DFT results

According to r2SCAN+rVV10, atomic oxygen (one atom) on freestanding 1L 1H-MoS2 with one vacancy in the top S sublayer (at the penetration transition state) (remark: bonds of the sheet break open; the guest pulls one of the sheet's atoms from its place) has a calculated Γ-point energy gap Eg in a supercell with 80 sheet atoms of 0.49 eV.